Compound; Space group; Case; Functional; Remark; Result
(100) SrNiGe2 surface; Cmmm; 4.1 Å film; WC; -; density of states within about 0.2 eV of the Fermi level 0.621 states/eV per atom
In5Ga2P4As3; Cm; neutral As-site vacancy (VAs) (site 3 of 3), 42-atom cell, from the pure elements; PET-OMat-S (machine-learned potential); -; defect formation energy 1.79 eV
Ag3PS4 (silver tetrathiophosphate); Pmn21; Cr replacing P (CrP), 1 in 4; DFT (PBEsol); -; "net spin moment of the cell 1 μB; largest spin moment on one atom 1.006 μB"
In3Te; R-3m; -; DFT (PBEsol); -; "density of states within about 0.2 eV of the Fermi level 0.394 states/eV per atom; mean Fermi velocity 9.805 10⁵ m/s"
(11-20) BaSrPtZn surface; R3m; 8.9 Å film; DFT (PBEsol); -; density of states within about 0.2 eV of the Fermi level 0.545 states/eV per atom
WCu4; Pm; neutral Cu on the W site (CuW) (14-fold site), 30-atom cell; BEEF-vdW; -; density of states within about 0.4 eV of the Fermi level 0.536 states/eV per atom
Zr3As2; -; (001) film, about 10 Å thick, with Ti for the outermost Zr; DFT (r2SCAN); doubtful; work function 3.79 eV
body-centered tetragonal indium; -; substitutional Bi dopant (BiIn), 1 in 32; optPBE-vdW; -; substitution energy 0.07 eV
CdHg2SeTe2; I-4m2; neutral Te-site vacancy (VTe), 30-atom cell, from the pure elements; hybrid DFT (HSE06); doubtful: it includes the strain energy of another functional's geometry; defect formation energy 1.94 eV
Ca6Pd5Ag; -; (010)-oriented film, about 15 Å thick ({110} on the underlying cubic axes); DFT (r2SCAN); -; calculated band gap 0.00 eV
Hf4C2SO; C2/m; -; DFT (r2SCAN); -; density of states within about 0.4 eV of the Fermi level 0.242 states/eV per atom
(11-20) KRhSe2 surface; R3m; 5.7 Å film; r2SCAN+D3(BJ); -; surface energy 0.88 J/m2